First-principles data

DFT (r2SCAN) run on Cd3SeTe2 (P-3m1) finished: volumetric mass density = 7.019 g/cm3, mean distance to the closest neighbouring atom = 2.958 angstrom, a = 4.201 angstrom, lattice parameter c = 10.39 angstrom, d_avg (Cd site to first-shell neighbours) = 2.972 angstrom
SevenNet-0 (machine-learned potential) run on Ti5Nb (Amm2) (remark: doubtful) finished: Voigt–Reuss–Hill shear modulus = 10.61 GPa, E_VRH = 30.86 GPa, Poisson's ratio (Hill) = 0.455, isotropic aggregate VP = 4.914 km/s, aggregate shear-wave velocity VS = 1.413 km/s, Debye temperature derived from elastic moduli = 185.4 K
DFT (PBEsol) run on CaZrTeO6 (P312) finished: E_f = -2.4 eV/atom
DFT (PBEsol) run on Ca3V2O8 (C2/m), -1.5% [010] uniaxial strain finished: me* = 1.89 m0
PET-OMat-S (machine-learned potential) run on Gd2Ni8PbGe (Immm) finished: Voigt–Reuss–Hill shear modulus = 51.53 GPa, E_VRH = 135.9 GPa, Poisson's ratio (Hill) = 0.319, isotropic aggregate VP = 4.465 km/s, aggregate shear-wave velocity VS = 2.302 km/s, Debye temperature derived from elastic moduli = 310.2 K
TPSS run on K2PdS2 (Cmc2_1) (remark: doubtful) finished: hole eff. mass (directional harmonic avg.) = 1.636 m0
DFT-LDA run on IrSeBr (Pmmn), in the IrSBr lattice finished: theoretical bandgap = 0.0 eV
hybrid DFT (HSE06) run on ZrTaHf6 (Amm2) finished: mean atomic volume = 22 A^3/atom
AM05 run on Pd2CuSn (Fm-3m) finished: mean density of states in a window of roughly ±0.2 eV centred on EF = 0.398 states/eV per atom, Fermi-surface average of vF = 8.864 10⁵ m/s
optB88-vdW+U run on C14H24CoN2O15P4 (C2/c) finished: theoretical bandgap = 2.8 eV
r2SCAN+D3(BJ) run on WNbS4 (P-6m2) finished: mean atomic volume = 19 A^3/atom
DFT (PBEsol) run on Ta5Ga6 (Cmmm) finished: mean atomic volume = 16 A^3/atom
MS2 run on Mg2Y3Al (P-3m1), in the Mg2Y3In lattice finished: mean density of states in a window of roughly ±0.2 eV centred on EF = 0.835 states/eV per atom
DFT (PBEsol) run on Ir8Li3MgGe4 (I4/mmm) finished: E_f = -0.2 eV/atom
SevenNet-0 (machine-learned potential) run on TiPdAu (I4mm) finished: mean atomic volume = 16 A^3/atom
DFT (r2SCAN) run on Fe6Pt5Ni (Immm), ε_biax = +1% in the (100) plane finished: mean density of states in a window of roughly ±0.4 eV centred on EF = 0.623 states/eV per atom, spin polarization ratio near the Fermi energy = -53.37 %, maximum site-projected spin moment = 3.256 μB, E_strained − E_unstrained = 1.769 meV/atom, direction-averaged in-plane stress σip (positive for tension) = 2.103 GPa
DFT (r2SCAN) run on TaNbO5 (P4/nmm) finished: elastic tensor component C33 = 158.6 GPa, elastic tensor component C44 = 43.71 GPa, Poisson's ratio (Hill) = 0.321, isotropic aggregate VP = 5.561 km/s, aggregate shear-wave velocity VS = 2.856 km/s, Debye temperature derived from elastic moduli = 393.9 K
DFT-LDA run on WAu5Pd2 (Fmmm) finished: mean density of states in a window of roughly ±0.2 eV centred on EF = 0.698 states/eV per atom
r2SCAN+SOC run on Cu9In2Ge (I4/mmm), I4/mmm order with 67% unlike pairs (remark: doubtful) finished: mean density of states in a window of roughly ±0.4 eV centred on EF = 0.268 states/eV per atom
hybrid DFT (HSE06) run on Li3CrO3H3 (R3), in the Li3MoO3H3 lattice finished: theoretical bandgap = 3.2 eV
DFT (PBEsol) run on SnMoO4 (I4_1md) finished: E_f = -1.8 eV/atom
hybrid DFT (HSE06) run on NaFeCr2O8 (C2/m) (remark: doubtful: two programs disagree under PBEsol) finished: theoretical bandgap = 2.7 eV
MS-B86bl run on Hg2CrAl3O8 (R-3m) finished: net spin moment = 0.2 μB/atom
PBE0-1/3 run on ordered Mg0.125Zn0.875Te (I-42m) finished: theoretical smallest valence-to-conduction band gap at the same k-point = 3.385 eV